First-principles data

Calculations on Pt_3/β-Si3N4(10-10), NH2 density 4.5 nm⁻², NH density 4.5 nm⁻² (lowest-energy isomer identified, without surface reaction) with PBEsol (remark: the same calculation in r2SCAN+rVV10 missed its lab check; an atom lies within the surface; may include a change of the surface itself) yield a cluster binding energy per atom vs. separated adatoms on the surface (positive = bound) of 0.98 eV and an energy to remove one atom from the cluster as an isolated adatom of 2.51 eV.